Formula & Case & Method & Ge-O distance (bond to the leaving group) [Å] & Magnitude of the imaginary frequency [cm-1] \\
\hline
the second transition state in the aqueous cleavage of the Ge-O bond of Ge(OH)3-OSiH3 (a cluster model of SiGe's oxide) by water & 2 further explicit waters, in pure water, associative path; at this point: 2 H transfers & B3LYP-D4/C-PCM & 1.882 & 388 \\